Relaxed structures from a DFT study of In on Si's site at the Si core of the basal 90° Shockley partial in SiC (P63mc)

They can include metastable forms and reference structures, such as a clean host or a free molecule. Learned potentials proposed many of the starting structures, and made any amorphous part.

The defect in the dipole's cell (C448InSi447, net moment 1 μB), relaxed in r2SCAN:
896
Lattice="19.5527 -20.1928 -1.5565 17.7566 20.1928 1.5522 0 0 12.3107" pbc="T T T"
Si 8.974 -2.385 -0.185
C 8.888 -5.503 -0.063
C 26.394 -2.784 -0.098
C 17.583 -17.963 -0.01
Si 19.375 -17.341 -0.007
C 19.457 -15.449 -0.009
Si 15.948 -14.785 -0.01
Si 21.246 -14.825 -0.011
C 15.973 -12.898 -0.01
C 21.283 -12.924 -0.013
Si 14.208 -12.269 -0.011
Si 19.512 -12.288 -0.012
Si 24.852 -12.312 -0.02
C 14.203 -10.398 -0.012
C 19.517 -10.398 -0.012
C 24.862 -10.402 -0.015
Si 12.428 -9.786 -0.014
Si 17.74 -9.765 -0.011
Si 23.078 -9.764 -0.013
Si 28.431 -9.76 -0.016
C 12.408 -7.914 -0.019
C 17.714 -7.874 -0.011
C 23.062 -7.86 -0.011
C 28.44 -7.833 -0.01
Si 8.881 -7.351 -0.035
Si 14.167 -7.281 -0.012
Si 19.483 -7.244 -0.01
Si 24.842 -7.215 -0.01
Si 30.235 -7.21 -0.021
C 14.125 -5.405 -0.009
C 19.425 -5.354 -0.009
C 24.796 -5.321 -0.009
C 30.267 -5.303 -0.03
Si 10.642 -4.886 -0.019
Si 5.409 -4.812 -0.021
Si 15.869 -4.748 -0.007
Si 21.19 -4.712 -0.011
Si 32.087 -4.689 -0.017
Si 26.576 -4.647 -0.005
C 10.651 -3.055 -0.009
C 5.493 -2.926 -0.018
C 15.768 -2.857 0
C 21.072 -2.815 -0.015
C 32.213 -2.783 -0.037
Si 13.985 -2.254 0.002
Si 3.793 -2.238 0.011
Si 19.258 -2.201 -0.007
Si 24.601 -2.153 -0.024
Si 30.428 -2.119 -0.026
C 13.784 -0.366 0.026
C 19.054 -0.314 -0.004
C 36.012 -0.302 0
C 4.058 -0.346 0.072
Si 5.935 0.243 0.123
Si 11.991 0.229 0.07
Si 27.199 0.578 0.355
Si 9.406 0.205 1.202
C 8.072 -3.027 1.363
Si 25.087 0.515 1.402
C 8.969 2.095 1.413
C 20.235 -17.98 1.535
C 22.121 -15.467 1.53
C 16.809 -15.429 1.529
Si 23.922 -14.852 1.522
Si 18.588 -14.806 1.529
C 13.326 -12.876 1.529
C 18.623 -12.912 1.528
C 23.953 -12.942 1.521
Si 16.858 -12.278 1.528
Si 22.177 -12.299 1.526
C 11.548 -10.406 1.527
C 16.857 -10.397 1.528
C 22.186 -10.402 1.527
C 27.538 -10.412 1.521
Si 9.771 -9.804 1.524
Si 15.083 -9.774 1.528
Si 20.404 -9.766 1.528
Si 25.759 -9.756 1.524
C 9.763 -7.94 1.511
C 15.058 -7.892 1.526
C 20.381 -7.867 1.529
C 25.757 -7.837 1.528
Si 11.527 -7.322 1.526
Si 16.819 -7.256 1.529
Si 22.157 -7.234 1.528
Si 27.544 -7.174 1.532
C 6.256 -5.456 1.516
C 11.506 -5.462 1.529
C 16.765 -5.372 1.531
C 22.102 -5.34 1.53
C 27.545 -5.245 1.542
Si 8.028 -4.876 1.457
Si 13.238 -4.785 1.529
Si 18.519 -4.728 1.531
Si 23.877 -4.693 1.531
Si 29.416 -4.65 1.53
C 2.893 -2.871 1.542
C 13.164 -2.895 1.541
C 18.404 -2.835 1.533
C 23.756 -2.794 1.533
C 29.681 -2.809 1.526
Si 6.374 -2.358 1.526
Si 11.394 -2.31 1.526
Si 16.605 -2.217 1.54
Si 21.929 -2.186 1.531
Si 33.131 -2.179 1.528
C 21.694 -0.298 1.529
C 33.354 -0.278 1.514
Si 19.894 0.325 1.539
Si 35.166 0.339 1.533
Si 29.978 0.452 1.512
C 14.383 2.178 1.549
C 19.726 2.218 1.541
Si 5.185 2.796 1.545
Si 10.753 2.757 1.515
Si 16.154 2.821 1.545
Si 21.47 2.862 1.538
Si 31.879 2.92 1.541
C 5.25 4.696 1.535
C 10.689 4.659 1.53
C 16.068 4.711 1.542
C 21.397 4.747 1.544
C 31.933 4.798 1.544
Si 7.058 5.308 1.508
Si 12.47 5.316 1.539
Si 17.838 5.354 1.542
Si 23.147 5.404 1.55
Si 28.427 5.468 1.548
C 7.077 7.228 1.526
C 12.444 7.226 1.54
C 17.799 7.249 1.543
C 23.119 7.283 1.547
C 28.426 7.329 1.544
Si 10.654 7.854 1.537
Si 16.013 7.869 1.542
Si 21.341 7.887 1.544
Si 26.65 7.921 1.548
C 10.657 9.771 1.541
C 16.007 9.764 1.543
C 21.328 9.765 1.542
C 26.643 9.78 1.538
Si 14.229 10.401 1.543
Si 19.557 10.395 1.543
Si 24.866 10.385 1.54
C 14.252 12.308 1.546
C 19.572 12.286 1.545
C 24.864 12.252 1.535
Si 16.041 12.929 1.546
Si 21.347 12.899 1.542
C 16.099 14.824 1.549
C 21.39 14.78 1.543
Si 17.895 15.449 1.55
In 27.616 -2.11 1.581
C 11.155 -0.42 1.592
C 1.349 -0.317 1.553
C 16.39 -0.331 1.557
Si 3.156 0.302 1.569
Si 14.569 0.285 1.582
C 3.356 2.194 1.552
C 30.117 2.332 1.555
C 24.918 2.377 1.55
Si 26.66 3.01 1.59
C 26.664 4.86 1.573
C 18.013 17.346 1.556
Si 16.265 17.993 1.552
C 28.245 -0.036 1.708
C 6.747 -0.522 1.758
C 8.278 -0.526 2.471
Si 8.808 -2.356 2.905
Si 8.881 -7.338 3.045
C 8.877 -5.478 3.02
Si 10.616 -4.83 3.049
C 24.415 -0.25 3.007
C 30.795 -0.239 3.04
Si 22.555 0.354 3.049
Si 7.943 2.719 2.971
C 7.955 4.641 3.026
C 17.579 -17.962 3.07
Si 19.373 -17.34 3.072
C 19.454 -15.448 3.069
Si 15.952 -14.78 3.069
Si 21.244 -14.823 3.067
C 15.975 -12.897 3.068
C 21.281 -12.923 3.065
Si 14.208 -12.272 3.07
Si 19.511 -12.289 3.067
Si 24.855 -12.313 3.057
C 14.205 -10.402 3.067
C 19.516 -10.398 3.068
C 24.864 -10.403 3.063
Si 12.43 -9.791 3.065
Si 17.739 -9.767 3.068
Si 23.079 -9.764 3.065
Si 28.431 -9.76 3.062
C 12.415 -7.924 3.06
C 17.713 -7.875 3.068
C 23.064 -7.858 3.067
C 28.439 -7.832 3.071
Si 14.17 -7.282 3.063
Si 19.482 -7.245 3.068
Si 24.845 -7.214 3.066
Si 30.235 -7.211 3.076
C 14.128 -5.406 3.064
C 19.424 -5.356 3.07
C 24.802 -5.319 3.07
C 30.268 -5.304 3.089
Si 5.41 -4.818 3.065
Si 15.869 -4.746 3.07
Si 21.188 -4.714 3.069
Si 32.092 -4.696 3.077
Si 26.584 -4.641 3.102
C 5.498 -2.94 3.073
C 10.574 -2.936 3.056
C 15.765 -2.853 3.077
C 21.065 -2.82 3.07
C 32.224 -2.796 3.099
Si 3.788 -2.248 3.081
Si 13.976 -2.247 3.084
Si 19.254 -2.203 3.073
Si 24.639 -2.154 3.076
Si 30.449 -2.137 3.068
C 13.698 -0.365 3.139
C 3.975 -0.35 3.111
C 19.045 -0.317 3.072
C 36.007 -0.301 3.08
Si 5.768 0.241 3.147
Si 0.51 0.321 3.096
Si 17.246 0.31 3.085
Si 32.573 0.376 3.07
C 6.071 2.131 3.067
C 11.663 2.12 3.086
C 17.071 2.203 3.081
C 22.358 2.243 3.08
C 32.715 2.265 3.082
Si 2.491 2.83 3.094
Si 13.454 2.782 3.089
Si 18.826 2.842 3.078
Si 24.073 2.929 3.096
Si 34.494 2.876 3.081
Si 29.288 3.016 3.085
C 13.378 4.681 3.08
C 18.742 4.729 3.08
C 24.032 4.801 3.099
C 29.303 4.861 3.086
Si 9.76 5.279 3.064
Si 15.158 5.335 3.081
Si 20.501 5.372 3.081
Si 31.075 5.446 3.082
Si 25.781 5.453 3.108
C 9.758 7.207 3.074
C 15.123 7.238 3.081
C 20.463 7.261 3.082
C 25.769 7.317 3.092
Si 7.978 7.862 3.069
Si 13.333 7.86 3.081
Si 18.683 7.877 3.081
Si 23.992 7.906 3.086
Si 29.31 7.925 3.083
C 13.332 9.765 3.082
C 18.672 9.764 3.082
C 23.982 9.772 3.08
Si 11.553 10.418 3.08
Si 16.898 10.399 3.082
Si 22.21 10.391 3.081
C 11.569 12.34 3.084
C 16.92 12.297 3.084
C 22.216 12.271 3.08
Si 18.7 12.917 3.084
Si 23.989 12.869 3.074
Si 13.365 12.951 3.084
C 18.756 14.808 3.087
C 13.414 14.854 3.085
Si 20.541 15.427 3.085
Si 15.225 15.467 3.088
C 15.342 17.368 3.09
Si 18.917 17.979 3.096
Si 11.82 0.22 3.187
C 27.526 2.421 3.159
C 26.411 -2.777 3.254
Si 27.829 0.623 3.357
Si 8.341 0.214 4.293
C 8.058 -3.006 4.496
Si 30.044 0.547 4.529
C 8.797 2.081 4.502
C 20.235 -17.978 4.609
C 22.121 -15.465 4.604
C 16.805 -15.433 4.608
Si 23.921 -14.85 4.597
Si 18.586 -14.809 4.608
C 13.322 -12.886 4.608
C 18.622 -12.914 4.607
C 23.953 -12.94 4.597
Si 16.856 -12.28 4.608
Si 22.178 -12.297 4.603
C 11.549 -10.407 4.604
C 16.857 -10.398 4.607
C 22.187 -10.399 4.605
C 27.538 -10.412 4.598
Si 9.772 -9.804 4.599
Si 15.082 -9.772 4.606
Si 20.406 -9.764 4.606
Si 25.758 -9.757 4.602
C 9.763 -7.942 4.584
C 15.057 -7.89 4.604
C 20.384 -7.865 4.607
C 25.756 -7.837 4.606
Si 11.526 -7.32 4.589
Si 16.819 -7.256 4.606
Si 22.161 -7.229 4.606
Si 27.543 -7.187 4.614
C 6.257 -5.462 4.597
C 11.504 -5.457 4.582
C 16.764 -5.372 4.609
C 22.109 -5.334 4.609
C 27.534 -5.264 4.631
Si 8.02 -4.867 4.556
Si 13.244 -4.797 4.603
Si 18.518 -4.728 4.609
Si 23.884 -4.677 4.607
Si 29.337 -4.619 4.604
C 2.896 -2.866 4.622
C 13.178 -2.917 4.612
C 18.401 -2.835 4.612
C 23.752 -2.774 4.619
C 29.342 -2.646 4.597
Si 11.413 -2.363 4.626
Si 6.378 -2.298 4.609
Si 16.605 -2.218 4.616
Si 21.923 -2.182 4.611
Si 33.15 -2.178 4.619
C 1.364 -0.317 4.643
C 16.403 -0.331 4.623
C 21.692 -0.296 4.581
C 33.37 -0.279 4.616
Si 14.594 0.287 4.64
Si 19.891 0.326 4.602
Si 35.171 0.339 4.622
Si 25.134 0.4 4.587
C 3.371 2.188 4.636
C 14.398 2.18 4.622
C 19.722 2.219 4.616
C 24.965 2.292 4.63
C 30.129 2.386 4.628
Si 10.684 2.685 4.598
Si 5.205 2.782 4.628
Si 16.162 2.824 4.62
Si 21.464 2.863 4.615
Si 31.899 2.941 4.623
C 10.656 4.619 4.609
C 5.257 4.686 4.616
C 16.073 4.713 4.619
C 21.394 4.749 4.62
C 31.937 4.809 4.622
Si 7.065 5.294 4.588
Si 12.453 5.296 4.615
Si 17.841 5.355 4.619
Si 23.14 5.416 4.626
Si 28.426 5.458 4.635
C 7.08 7.22 4.604
C 12.436 7.215 4.617
C 17.8 7.25 4.62
C 23.115 7.291 4.624
C 28.426 7.323 4.625
Si 10.652 7.854 4.614
Si 16.014 7.87 4.619
Si 21.339 7.89 4.621
Si 26.65 7.92 4.628
C 10.657 9.771 4.618
C 16.007 9.764 4.62
C 21.327 9.767 4.62
C 26.642 9.778 4.616
Si 14.229 10.404 4.62
Si 19.556 10.396 4.621
Si 24.867 10.387 4.617
C 14.252 12.311 4.622
C 19.571 12.286 4.622
C 24.866 12.256 4.612
Si 16.041 12.93 4.623
Si 21.346 12.898 4.62
C 16.099 14.825 4.626
C 21.39 14.779 4.622
Si 17.895 15.45 4.627
C 18.012 17.349 4.634
Si 16.262 17.993 4.633
Si 27.363 -2.091 4.677
C 6.595 -0.403 4.688
Si 3.184 0.298 4.668
Si 26.667 2.998 4.687
C 26.661 4.851 4.654
C 11.024 -0.534 4.836
C 26.968 -0.214 4.766
C 9.482 -0.554 5.513
Si 8.974 -2.385 5.97
C 17.583 -17.965 6.144
Si 19.375 -17.342 6.148
C 19.456 -15.45 6.146
Si 15.941 -14.792 6.147
Si 21.246 -14.824 6.145
C 15.969 -12.904 6.145
C 21.283 -12.923 6.143
Si 14.206 -12.271 6.145
Si 19.512 -12.289 6.144
Si 24.853 -12.311 6.135
C 14.202 -10.4 6.143
C 19.517 -10.398 6.144
C 24.863 -10.402 6.141
Si 12.428 -9.787 6.142
Si 17.74 -9.766 6.145
Si 23.082 -9.758 6.143
Si 28.433 -9.765 6.139
C 12.408 -7.914 6.137
C 17.714 -7.874 6.145
C 23.071 -7.847 6.145
C 28.443 -7.839 6.147
Si 8.881 -7.351 6.12
Si 14.167 -7.281 6.143
Si 19.483 -7.243 6.146
Si 24.856 -7.2 6.144
Si 30.235 -7.21 6.138
C 8.888 -5.503 6.092
C 14.124 -5.405 6.146
C 19.425 -5.354 6.148
C 24.824 -5.285 6.149
C 30.262 -5.293 6.136
Si 10.642 -4.886 6.136
Si 5.41 -4.812 6.134
Si 15.868 -4.748 6.148
Si 21.189 -4.71 6.146
Si 32.084 -4.694 6.144
C 10.651 -3.055 6.146
C 5.494 -2.926 6.137
C 21.061 -2.815 6.149
C 32.171 -2.785 6.141
Si 30.375 -2.127 6.126
C 24.261 -0.26 6.093
C 30.654 -0.225 6.101
Si 22.5 0.35 6.122
Si 32.522 0.373 6.139
C 11.689 2.121 6.141
C 22.351 2.245 6.15
Si 7.955 2.723 6.09
C 7.959 4.644 6.125
Si 9.76 5.282 6.144
Si 7.978 7.862 6.145
Si 26.619 -4.618 6.183
C 15.766 -2.857 6.154
Si 13.984 -2.253 6.157
Si 3.794 -2.238 6.166
Si 19.251 -2.201 6.151
Si 24.634 -2.127 6.163
C 13.783 -0.366 6.182
C 4.059 -0.346 6.227
C 19.053 -0.314 6.152
C 36.018 -0.303 6.154
Si 11.99 0.229 6.226
Si 0.506 0.323 6.17
Si 17.239 0.31 6.165
C 6.101 2.14 6.184
C 17.068 2.203 6.162
C 32.7 2.259 6.16
C 27.516 2.367 6.232
Si 2.489 2.833 6.168
Si 13.466 2.794 6.152
Si 18.825 2.84 6.158
Si 24.068 2.936 6.155
Si 34.488 2.871 6.162
Si 29.266 2.958 6.191
C 13.383 4.687 6.155
C 18.741 4.728 6.159
C 24.029 4.804 6.159
C 29.294 4.826 6.171
Si 15.161 5.338 6.156
Si 20.501 5.371 6.16
Si 31.064 5.431 6.165
Si 25.78 5.453 6.185
C 9.759 7.209 6.151
C 15.124 7.239 6.157
C 20.463 7.261 6.16
C 25.768 7.317 6.169
Si 13.335 7.858 6.155
Si 18.683 7.877 6.16
Si 23.992 7.906 6.163
Si 29.31 7.926 6.161
C 13.335 9.763 6.157
C 18.672 9.764 6.16
C 23.982 9.772 6.157
Si 11.555 10.411 6.159
Si 16.898 10.398 6.16
Si 22.21 10.391 6.158
C 11.576 12.326 6.164
C 16.919 12.297 6.162
C 22.216 12.27 6.158
Si 13.37 12.946 6.164
Si 18.7 12.918 6.162
Si 23.99 12.867 6.153
C 13.423 14.846 6.169
C 18.756 14.808 6.164
Si 20.541 15.43 6.164
Si 15.23 15.465 6.168
C 15.353 17.364 6.177
Si 18.919 17.979 6.177
C 26.569 -2.672 6.262
Si 5.935 0.243 6.278
Si 27.187 0.551 6.529
Si 9.406 0.205 7.357
C 8.072 -3.027 7.518
Si 8.029 -4.876 7.612
Si 25.085 0.532 7.561
C 8.969 2.095 7.568
C 20.236 -17.98 7.69
C 22.122 -15.467 7.685
C 16.808 -15.431 7.684
Si 23.922 -14.852 7.677
Si 18.587 -14.808 7.684
C 13.326 -12.879 7.685
C 18.622 -12.913 7.683
C 23.953 -12.941 7.676
Si 16.857 -12.28 7.683
Si 22.178 -12.296 7.68
C 11.548 -10.407 7.682
C 16.857 -10.398 7.682
C 22.188 -10.397 7.681
C 27.538 -10.413 7.677
Si 9.771 -9.803 7.679
Si 15.082 -9.774 7.682
Si 20.406 -9.763 7.683
Si 25.759 -9.756 7.679
C 9.762 -7.94 7.667
C 15.058 -7.892 7.681
C 20.386 -7.864 7.684
C 25.759 -7.834 7.683
Si 11.527 -7.322 7.681
Si 16.819 -7.256 7.684
Si 22.163 -7.228 7.684
Si 27.548 -7.192 7.687
C 6.256 -5.456 7.671
C 11.505 -5.462 7.684
C 16.763 -5.372 7.686
C 22.11 -5.333 7.684
C 27.555 -5.27 7.698
Si 13.238 -4.785 7.684
Si 18.516 -4.728 7.686
Si 23.885 -4.678 7.686
Si 29.384 -4.66 7.688
C 2.896 -2.872 7.697
C 13.164 -2.895 7.696
C 18.396 -2.835 7.688
C 23.764 -2.782 7.685
C 29.456 -2.759 7.69
Si 6.374 -2.358 7.682
Si 11.394 -2.31 7.681
Si 16.601 -2.217 7.696
Si 21.927 -2.181 7.684
Si 33.122 -2.179 7.686
C 11.155 -0.42 7.747
C 1.351 -0.317 7.708
C 16.389 -0.331 7.712
C 21.7 -0.295 7.679
C 33.37 -0.283 7.665
Si 3.157 0.302 7.724
Si 14.568 0.285 7.737
Si 19.895 0.326 7.691
Si 35.172 0.336 7.685
Si 29.936 0.397 7.698
C 3.357 2.193 7.707
C 14.382 2.178 7.705
C 19.727 2.219 7.695
C 30.088 2.291 7.718
C 24.915 2.384 7.706
Si 5.185 2.797 7.7
Si 10.753 2.757 7.67
Si 16.154 2.821 7.7
Si 21.47 2.863 7.694
Si 31.862 2.898 7.706
C 5.25 4.696 7.691
C 10.689 4.659 7.685
C 16.068 4.711 7.697
C 21.397 4.748 7.699
C 31.923 4.783 7.701
C 26.665 4.853 7.73
Si 7.058 5.307 7.663
Si 12.47 5.315 7.694
Si 17.838 5.354 7.697
Si 23.145 5.405 7.706
Si 28.425 5.465 7.707
C 7.077 7.228 7.681
C 12.444 7.225 7.695
C 17.799 7.249 7.698
C 23.118 7.283 7.702
C 28.425 7.327 7.699
Si 10.655 7.852 7.692
Si 16.013 7.869 7.698
Si 21.341 7.887 7.699
Si 26.649 7.922 7.704
C 10.658 9.768 7.696
C 16.008 9.763 7.699
C 21.328 9.765 7.698
C 26.643 9.781 7.694
Si 14.23 10.4 7.698
Si 19.557 10.395 7.698
Si 24.866 10.386 7.695
C 14.254 12.307 7.702
C 19.572 12.286 7.699
C 24.864 12.252 7.69
Si 16.042 12.928 7.702
Si 21.347 12.899 7.697
C 16.101 14.822 7.706
C 21.391 14.78 7.698
Si 17.896 15.448 7.706
C 18.014 17.345 7.714
Si 16.268 17.992 7.712
Si 27.657 -2.095 7.757
Si 26.663 2.999 7.763
C 6.747 -0.522 7.914
C 28.166 -0.234 7.889
C 8.278 -0.526 8.627
Si 8.808 -2.356 9.061
Si 7.943 2.719 9.127
C 17.582 -17.962 9.222
Si 19.373 -17.34 9.226
C 19.455 -15.448 9.223
Si 15.953 -14.778 9.224
Si 21.244 -14.823 9.221
C 15.977 -12.895 9.223
C 21.282 -12.922 9.219
Si 14.209 -12.272 9.224
Si 19.511 -12.288 9.221
Si 24.855 -12.313 9.213
C 14.205 -10.401 9.222
C 19.517 -10.398 9.221
C 24.864 -10.403 9.217
Si 12.43 -9.791 9.22
Si 17.739 -9.766 9.222
Si 23.082 -9.759 9.22
Si 28.432 -9.764 9.218
C 12.415 -7.924 9.215
C 17.713 -7.875 9.222
C 23.071 -7.848 9.222
C 28.442 -7.839 9.225
Si 8.88 -7.338 9.201
Si 14.169 -7.282 9.218
Si 19.482 -7.244 9.223
Si 24.855 -7.202 9.223
Si 30.235 -7.209 9.23
C 8.877 -5.478 9.175
C 14.127 -5.406 9.219
C 19.423 -5.355 9.223
C 24.825 -5.291 9.221
C 30.264 -5.292 9.238
Si 5.41 -4.818 9.22
Si 10.616 -4.83 9.205
Si 15.868 -4.746 9.225
Si 21.187 -4.712 9.222
Si 32.089 -4.7 9.23
Si 26.619 -4.623 9.225
C 5.499 -2.94 9.229
C 10.574 -2.936 9.211
C 15.763 -2.853 9.233
C 21.057 -2.819 9.216
C 32.189 -2.802 9.235
C 26.567 -2.685 9.202
Si 3.789 -2.248 9.237
Si 13.975 -2.247 9.24
Si 19.25 -2.202 9.224
Si 24.669 -2.129 9.194
Si 30.412 -2.119 9.235
C 19.046 -0.316 9.224
C 36.012 -0.302 9.233
C 24.413 -0.24 9.153
C 30.828 -0.25 9.181
Si 17.246 0.311 9.239
Si 22.555 0.357 9.202
Si 32.572 0.361 9.216
C 6.071 2.131 9.223
C 11.663 2.12 9.241
C 17.071 2.204 9.236
C 22.356 2.245 9.235
C 32.715 2.257 9.235
Si 2.492 2.83 9.249
Si 13.454 2.782 9.244
Si 18.826 2.842 9.233
Si 34.491 2.873 9.235
C 7.955 4.641 9.181
C 13.378 4.68 9.235
C 18.742 4.729 9.235
C 29.301 4.856 9.24
Si 9.759 5.279 9.22
Si 15.158 5.334 9.237
Si 20.501 5.372 9.237
Si 31.072 5.441 9.24
C 9.758 7.206 9.23
C 15.123 7.237 9.237
C 20.463 7.261 9.237
C 25.768 7.318 9.245
Si 7.977 7.861 9.224
Si 13.333 7.859 9.236
Si 18.683 7.877 9.237
Si 23.992 7.907 9.241
Si 29.31 7.924 9.238
C 13.333 9.765 9.238
C 18.673 9.764 9.237
C 23.982 9.772 9.235
Si 11.553 10.416 9.236
Si 16.899 10.398 9.238
Si 22.21 10.391 9.236
C 11.57 12.34 9.24
C 16.921 12.295 9.239
C 22.216 12.271 9.236
Si 13.368 12.948 9.239
Si 18.701 12.917 9.239
Si 23.989 12.869 9.229
C 13.416 14.849 9.241
C 18.757 14.806 9.242
Si 20.542 15.427 9.24
Si 15.226 15.465 9.243
C 15.336 17.365 9.246
C 13.697 -0.365 9.295
C 3.975 -0.35 9.267
Si 5.768 0.241 9.302
Si 11.82 0.22 9.342
Si 0.512 0.321 9.25
C 27.531 2.381 9.304
Si 24.071 2.929 9.256
Si 29.28 3.004 9.254
C 24.031 4.801 9.255
Si 25.78 5.454 9.261
Si 18.921 17.978 9.251
Si 27.882 0.567 9.605
Si 8.34 0.214 10.449
Si 29.983 0.542 10.639
C 9.763 -7.942 10.739
Si 11.525 -7.32 10.745
C 11.504 -5.457 10.737
Si 8.02 -4.867 10.712
C 8.058 -3.006 10.651
C 23.754 -2.776 10.728
Si 21.925 -2.181 10.745
C 21.691 -0.296 10.732
C 8.797 2.081 10.658
Si 7.065 5.294 10.743
C 20.234 -17.978 10.765
C 22.121 -15.465 10.759
C 16.809 -15.431 10.763
Si 23.921 -14.85 10.752
Si 18.588 -14.808 10.763
C 13.324 -12.882 10.763
C 18.623 -12.913 10.761
C 23.953 -12.94 10.752
Si 16.859 -12.277 10.762
Si 22.178 -12.298 10.757
C 11.548 -10.406 10.759
C 16.857 -10.396 10.761
C 22.187 -10.399 10.758
C 27.538 -10.412 10.754
Si 9.772 -9.805 10.754
Si 15.083 -9.772 10.76
Si 20.405 -9.764 10.76
Si 25.758 -9.757 10.757
C 15.057 -7.889 10.759
C 20.384 -7.865 10.761
C 25.756 -7.838 10.761
Si 16.819 -7.256 10.761
Si 22.161 -7.23 10.761
Si 27.543 -7.187 10.762
C 6.257 -5.462 10.753
C 16.764 -5.372 10.763
C 22.108 -5.334 10.759
C 27.532 -5.264 10.768
Si 13.244 -4.797 10.758
Si 18.518 -4.728 10.764
Si 23.883 -4.678 10.756
Si 29.336 -4.612 10.768
C 2.896 -2.866 10.777
C 13.178 -2.917 10.768
C 18.403 -2.835 10.766
C 29.339 -2.636 10.772
Si 11.413 -2.363 10.781
Si 6.378 -2.298 10.765
Si 16.606 -2.218 10.771
Si 33.154 -2.177 10.758
Si 27.339 -2.084 10.806
C 6.595 -0.403 10.844
C 1.363 -0.317 10.799
C 16.404 -0.331 10.778
C 33.379 -0.28 10.763
Si 3.183 0.298 10.824
Si 14.595 0.287 10.795
Si 19.891 0.326 10.755
Si 35.171 0.339 10.774
Si 25.122 0.384 10.754
C 3.37 2.188 10.791
C 14.398 2.18 10.778
C 19.721 2.219 10.771
C 24.961 2.286 10.786
C 30.147 2.396 10.78
Si 10.684 2.685 10.754
Si 5.205 2.782 10.784
Si 16.162 2.824 10.775
Si 21.463 2.862 10.772
Si 31.898 2.942 10.776
Si 26.666 2.99 10.823
C 10.656 4.619 10.765
C 5.257 4.686 10.771
C 16.073 4.713 10.774
C 21.394 4.749 10.776
C 26.661 4.848 10.799
C 31.944 4.813 10.776
Si 12.453 5.295 10.771
Si 17.841 5.355 10.775
Si 23.14 5.415 10.782
Si 28.425 5.457 10.786
C 7.08 7.22 10.759
C 12.436 7.214 10.773
C 17.8 7.25 10.775
C 23.115 7.29 10.779
C 28.425 7.323 10.779
Si 10.653 7.853 10.769
Si 16.014 7.869 10.775
Si 21.339 7.89 10.777
Si 26.65 7.92 10.781
C 10.658 9.769 10.773
C 16.008 9.764 10.776
C 21.327 9.766 10.775
C 26.642 9.778 10.771
Si 14.23 10.403 10.775
Si 19.556 10.396 10.776
Si 24.867 10.387 10.772
C 14.254 12.309 10.777
C 19.572 12.286 10.778
C 24.866 12.256 10.767
Si 16.042 12.928 10.778
Si 21.346 12.898 10.776
C 16.101 14.823 10.78
C 21.39 14.779 10.777
Si 17.896 15.45 10.781
C 18.015 17.348 10.786
Si 16.266 17.993 10.784
C 11.024 -0.534 10.991
C 26.897 -0.229 10.953
C 9.482 -0.554 11.668
C 30.676 -0.21 12.238
Si 7.954 2.723 12.246
C 24.237 -0.273 12.253
Si 0.503 0.323 12.326
Si 17.241 0.31 12.32
Si 22.492 0.344 12.283
Si 32.513 0.375 12.278
C 6.101 2.14 12.339
C 11.69 2.121 12.297
C 17.068 2.203 12.317
C 22.348 2.242 12.306
C 32.711 2.263 12.312
Si 2.488 2.833 12.324
Si 13.466 2.794 12.308
Si 18.826 2.839 12.313
Si 24.067 2.93 12.309
Si 34.491 2.872 12.314
Si 29.275 2.966 12.328
C 7.959 4.644 12.281
C 13.383 4.687 12.31
C 18.742 4.727 12.314
C 24.029 4.801 12.314
C 29.297 4.835 12.324
Si 9.76 5.282 12.299
Si 15.161 5.338 12.311
Si 20.501 5.371 12.315
Si 31.068 5.436 12.316
Si 25.78 5.45 12.333
C 9.759 7.209 12.307
C 15.125 7.239 12.313
C 20.464 7.26 12.316
C 25.768 7.315 12.322
Si 7.978 7.862 12.301
Si 13.335 7.858 12.311
Si 18.683 7.877 12.315
Si 23.992 7.906 12.318
Si 29.311 7.926 12.315
C 13.335 9.763 12.313
C 18.672 9.764 12.315
C 23.982 9.771 12.312
Si 11.555 10.411 12.312
Si 16.898 10.398 12.315
Si 22.21 10.391 12.314
C 11.576 12.326 12.315
C 16.919 12.297 12.317
C 22.216 12.27 12.313
Si 13.37 12.946 12.318
Si 18.7 12.918 12.317
Si 23.99 12.867 12.308
C 13.424 14.844 12.32
C 18.756 14.808 12.32
Si 20.541 15.43 12.319
Si 15.231 15.464 12.319
C 15.356 17.363 12.318
Si 18.919 17.979 12.331
C 27.513 2.392 12.367
